Computed values

* VNb₄TaC₃ (#1), neutral C vacancy (Vac_C) (next to 4 Nb and 2 Ta), 36-atom cell, chemical potentials of the pure elements: HSE06 (remark: doubtful: it includes the strain energy of another functional's geometry) defect formation energy 3.29 eV
* SnGa₂Au₅La (#123), neutral Sn vacancy (V_Sn), 36-atom cell, chemical potentials of the pure elements: HSE06 (remark: doubtful: it includes the strain energy of another functional's geometry) defect formation energy 0.73 eV
* Rh₄YSr₂Sb₃ (#115), neutral interstitial Sr (Srᵢ), 30-atom cell, chemical potentials of the pure elements: MACE-MPA-0 (machine-learned potential) defect formation energy 3.04 eV
* K2H2VOF5 (C2/c), neutral O vacancy, 44-atom cell, from the pure elements: r2SCAN defect formation energy 3.91 eV
* K₃OBr (#127), neutral K vacancy (V_K) (10-fold site), 30-atom cell, chemical potentials of the pure elements: r2SCAN defect formation energy 1.97 eV
* WNbS₃Te (#6), neutral Te on the W site (Te_W), 36-atom cell, chemical potentials of the pure elements: rVV10 defect formation energy 3.45 eV
* In₃Se₂S (#156), neutral In on the Se site (In_Se) (site 4 of 4), 48-atom cell, chemical potentials of the pure elements: LDA (remark: doubtful: it includes the strain energy of another functional's geometry) defect formation energy 2.54 eV
* ZnCd₆S₂Se₅ (#160), neutral Cd vacancy (V_Cd) (site 5 of 6), 42-atom cell, chemical potentials of the pure elements: PBEsol defect formation energy 3.70 eV
* Sn₂AuPd₃Sb₆ (#148), neutral Pd on the Sn site (Pd_Sn), 24-atom cell, chemical potentials of the pure elements: PBEsol defect formation energy 0.71 eV
* SnCoLa₅ (#123), neutral Co on the Sn site (Co_Sn), 28-atom cell, chemical potentials of the pure elements: WC (remark: doubtful: it includes the strain energy of another functional's geometry) defect formation energy 3.84 eV
* Ni₅Pt₆Co (#123), neutral Ni vacancy (V_Ni) (site 2 of 3), 48-atom cell, chemical potentials of the pure elements: r2SCAN defect formation energy 1.19 eV
* murdochite-type MnMg₆O₈, neutral O vacancy (V_O) (6-fold site), 30-atom cell, chemical potentials of the pure elements: LDA (remark: doubtful: it includes the strain energy of another functional's geometry) defect formation energy 7.30 eV
* TaNb2WS8 (R3m), neutral S vacancy (site 6 of 8), 36-atom cell, from the pure elements: r²SCAN+SOC (remark: doubtful: it includes the strain energy of another functional's geometry) defect formation energy 2.30 eV
* Nb₆Ta₂AsP₇ (#6), neutral P vacancy (V_P) (site 2 of 7), 32-atom cell, chemical potentials of the pure elements: SevenNet-0 (machine-learned potential) defect formation energy 2.87 eV
* Al₈HfSc₃ (#156), neutral interstitial C (Cᵢ), 36-atom cell, chemical potentials of the pure elements: r²SCAN+SOC defect formation energy 1.49 eV
* Y6PdBi2 (P31m), neutral Y vacancy (11-fold site), 27-atom cell, from the pure elements: PET-OMat-S (machine-learned potential) defect formation energy 1.65 eV